First-principles data

Formula	Space group	System	Theory	Remark	Result
FeIr2Co4	Amm2	-	GGA-PBEsol	-	electronic DOS in a window of about ±0.4 eV centered on the Fermi energy 1.277 states/eV per atom; spin polarisation in the vicinity of the Fermi level -20.19 %; maximum local spin moment 2.558 Bohr magnetons; enthalpy of mixing ΔH_mix from the I4/mmm end members Ir3Co4 and Fe3Co4 -18.95 meV atom⁻¹
Ta2W3S8Se2	P1	Sb(Ta) defect (site 2 of 2), substituted fraction x = 1/4	rev-vdW-DF2	doubtful: the average over energy may be far from the value at the Fermi level itself, and can even change the other way	electronic DOS in a window of about ±0.4 eV centered on the Fermi energy 0.267 states/eV per atom
ZrPtGa	P-62m	-	PET-MAD-S 1.6 (machine-learned potential)	-	enthalpy of formation -1.08 eV per atom
OsRuP4	P2/m	(110) facet, film thickness 10.1 Å	r²SCAN	-	specific surface energy 1.70 J m⁻²
ZrVF6	I4/mmm	Vac(V)⁰ defect, supercell size: 32 atoms	r²SCAN	-	mean outward displacement of first-shell atoms from the defect site 0.099 Å; largest displacement magnitude among host-lattice atoms 0.113 Å
NbWS3Se	-	S(Se)⁰ defect in a sheet, relative to the pure elements, supercell of 36 atoms	r²SCAN	-	E_f -0.41 eV
AgSn2Sb	R-3m	Bi(Sn) defect, substituted fraction x = 1/14	r²SCAN+SOC	doubtful: it includes the strain energy of another functional's geometry	energy of substitution 0.04 eV
Ga3TeSeS	-	Al substituting for Ga (next to 1 Ga and 3 Se) in a sheet, 1 in 18	r²SCAN	doubtful	ionisation energy 5.48 eV
CsRbMgI4	I4mm	-	GGA-PBEsol	-	bulk modulus 14 GPa
YPd2Al3	P6/mmm	V(Pd)⁰ defect, supercell size: 54 atoms	GGA-PBEsol	-	electronic DOS in a window of about ±0.4 eV centered on the Fermi energy 0.426 states/eV per atom
Bi2SSe2	Cm	-	r²SCAN+D3(BJ)+SOC	-	cell volume per atom 27.9 Å^3/atom
Ta6NbN7	Pm	W(Ta) defect (site 2 of 3), substituted fraction x = 1/12	MS-B86bl	-	electronic DOS in a window of about ±0.4 eV centered on the Fermi energy 0.100 states/eV per atom
VRh7	Fm-3m	-	GGA-PBEsol	-	electronic DOS in a window of about ±0.4 eV centered on the Fermi energy 1.071 states/eV per atom
Ca2Fe2Ge2N	C2/m	-	r²SCAN	-	lattice constant a 10.70 Å; lattice parameter b 3.947 Å; c 6.916 Å; mass per unit volume 5.112 g/cm^3; average nearest-neighbor distance ⟨d_NN⟩ 2.146 Å; conventional unit cell angle β 128.6 degrees
MoIr3	P6_3/mmc	Zn(Ir) defect, substituted fraction x = 1/18	HSE06	-	electronic DOS in a window of about ±0.4 eV centered on the Fermi energy 0.485 states/eV per atom
Mg3MnO4	I4/mmm	(100) facet, film thickness 10.6 Å	HSE12	not the ground state; doubtful: this k-mesh is coarse for a metal	ionisation energy 3.49 eV